Simulation summary

crystal; system; theory; remark; binding energy (positive if bound) relative to interstitial F 5.1 Å into the Al0.25Ga0.75N (Fermi level at the VBM of Al0.25Ga0.75N) [eV]
a Ga dangling bond (backed by three N) with added F near the interface of Al2O3 on Al0.25Ga0.75N(0001); 0.8 Å into the Al0.25Ga0.75N from interface 1, the Ga face, (0001), of Al0.25Ga0.75N against Al2O3; r²SCAN; "one site in one model; the site was built around H, so may be tight; a lower structure may be missing; the passivant also bonds to other atoms; not checked against measurements"; 3.69